Simulation summary

Formula; Symmetry; Case; Functional; Remark; Average DOS within approximately ±0.2 eV of the Fermi level [states/eV per atom]; Spin polarization P close to the Fermi level [%]; Largest on-site spin moment [Bohr magnetons]; Strain-induced change in total energy [meV atom⁻¹]; Mean in-plane stress σ∥ (positive = tensile) [GPa]
CrFe2Ni5; I4/mmm; -1% biaxial strain in the (001) plane; DFT (PBEsol); doubtful; 0.885; -63.24; 2.522; 2.025; -3.056